r2SCAN linear response predicts that PrCrO4 (I41/amd) has a magnon bandwidth from linear-response theory of 22 meV, a Curie-Weiss temperature from linear response of -47 K, a magnon velocity from linear response of 9.8 km s⁻¹ and a mean-field Néel temperature T_N from linear-response theory of 42 K.